{"formula": "Na3Pu2TiS6 (sodium plutonium titanium sulfide)", "sg": "No. 12", "xc": "r2SCAN shifted to the HSE06 gap", "calculated onset energy in excess of the band gap E_g [eV]": 0.27, "E_onset (direct absorption, α = 10/μm) [eV]": 1.82, "direct-transition absorption coefficient α(589 nm) [per μm]": 22, "maximum theoretical PV efficiency for a 0.5-micrometer-thick absorber (direct absorption only) [%]": 23.8}
{"formula": "Cd3ZnTe4", "sg": "I-42m", "xc": "r2SCAN+rVV10", "principal component of the electric field gradient at the zinc site [×10²¹ V/m²]": 0.00, "principal component of the electric field gradient at the tellurium site [×10²¹ V/m²]": 2.58, "EFG asymmetry parameter η at the Te site": 0.54}